Computed values

- 1L-PtTeSe/1L-SnSe2: r2SCAN+rVV10 binding energy per unit area 14.0 meV/Å^2, interlayer distance 3.39 angstrom, interfacial dipole 0.0876 eV
- 1L-MoS2/1L-WTe2: r2SCAN+rVV10 binding energy per unit area 17.7 meV/Å^2, interlayer distance 3.63 angstrom, interfacial dipole 0.115 eV
- 1L-antimonene/1L-WS2: r2SCAN+rVV10 binding energy per unit area 13.6 meV/Å^2, interlayer distance 3.64 angstrom, interfacial dipole -0.0192 eV
- 1L-PtSe2/1L-PtTeSe: r2SCAN+rVV10 binding energy per unit area 15.5 meV/Å^2, interlayer distance 3.33 angstrom, interfacial dipole -0.108 eV